Computed values

LiMn₂Si (lithium manganese silicide) (Fm-3m, cubic) by r2SCAN → volume per atom 12.7 Å3/atom
As₂Se₃Y₄ (Cc, monoclinic) by r2SCAN+rVV10 → density 5.10 g cm⁻³, signed distance to the hull of all other phases (positive above) 31 meV per atom, cohesive energy 5.51 eV atom⁻¹
LiCa₂Mn₂P₃ (lithium calcium manganese phosphide) (Cmcm, orthorhombic) by r2SCAN → net magnetization 0.00 Bohr magnetons per atom
Ag₂InGe (silver indium germanide) (P2₁/m, monoclinic) by r2SCAN → formation energy from the elements -0.01 eV atom⁻¹
Mg2CoSe3 (P2/m) by r2SCAN+rVV10 → net magnetization 0.00 Bohr magnetons per atom
GaNbO₂ (gallium niobium oxide) (P2₁, monoclinic) by r2SCAN (remark: the magnetic order is undecided) → net magnetization 0.03 Bohr magnetons per atom
CaMnAl2O6 (P3112) by r2SCAN+U → volume per atom 11.4 Å3/atom
SrHf₂O₅ (strontium hafnium oxide) (Cmmm, orthorhombic) by r2SCAN → net magnetization 0.00 Bohr magnetons per atom
CdV2O6 (Pbcn) by HSE06 → theoretical minimum direct band gap 3.73 eV
Cu₆InP₃ (copper indium phosphide) (P3m1, trigonal) by r2SCAN+rVV10 → formation energy from the elements -0.07 eV atom⁻¹
SmFe₁₀Si₂ (samarium iron silicide) (Immm, orthorhombic) by r2SCAN → density 7.46 g cm⁻³, signed distance to the hull of all other phases (positive above) 50 meV per atom, D(E_F) 0.60 per eV per atom
NiTh₂SnF₄ (nickel thorium tin fluoride) (R3m, rhombohedral), (0001) slab, spin-unpolarized by r2SCAN → surface formation energy 0.57 J m-2
cubic CMo (Fm-3m, cubic) by r2SCAN → shear modulus μ 162 GPa, E 422 GPa
VRu₂B (vanadium ruthenium boride) (P2₁/m, monoclinic) by r2SCAN → density 9.72 g cm⁻³, signed distance to the hull of all other phases (positive above) 44 meV per atom, cohesive energy 6.28 eV atom⁻¹, D(E_F) 0.54 per eV per atom
FeMoO₄ (iron molybdenum oxide) (P2₁, monoclinic) by r2SCAN+U → volume per atom 10.8 Å3/atom
Y₂RuO₇ (yttrium ruthenium oxide) (P-1, triclinic) by r2SCAN+rVV10 → theoretical minimum direct band gap 1.11 eV
Ga2Te3 (Cc) by r2SCAN+rVV10 → formation energy from the elements -0.38 eV atom⁻¹ [experiment: Ga2Te3 (F-43m): formation enthalpy -193 kJ/mol, or -0.40006 eV/atom (298 K, calorimetry)]
SrHgPb (P63mc) by r2SCAN → density 9.00 g cm⁻³, cohesive energy 2.28 eV atom⁻¹, D(E_F) 0.122 per eV per atom
Pd13S2 (P-1), (010) surface by r2SCAN → surface formation energy 1.21 J m-2
AlBe₂CN (P3m1, trigonal) by r2SCAN → volume per atom 7.5 Å3/atom
Pd₂Al₃O₇ (palladium aluminum oxide) (P3, trigonal) by r2SCAN → formation energy from the elements -2.17 eV atom⁻¹
NaMnNbO₃ (sodium manganese niobium oxide) (P3m1, trigonal) by r2SCAN+U → energy gain of the lowest magnetic state found (collinear or noncollinear) over the trial's own order 21.6 meV per magnetic atom, noncollinear stabilization energy with the crystal structure held fixed 31.5 meV per magnetic atom, angle between the nearest non-collinear spins 120 °, energy lowering from the most stable collinear to a non-collinear spin structure 21.6 meV per magnetic atom, energy lowering from the most stable planar or collinear to a non-coplanar spin structure 0.0 meV per magnetic atom, energy of the FM state above the lowest magnetic order (collinear or noncollinear) 255 meV per magnetic atom
B₁₂Cu₆O₂₅ (P1, triclinic) by r2SCAN+U (remark: the magnetic order is undecided) → largest site-resolved magnetic moment 0.73 Bohr magnetons, spontaneous magnetization 0.12 T, energy change from FM to the most stable non-FM ordering -3 meV per magnetic atom
AlBaCuMgSe₄ (I-4, tetragonal) by r2SCAN+rVV10 → density 4.73 g cm⁻³, cohesive energy 4.12 eV atom⁻¹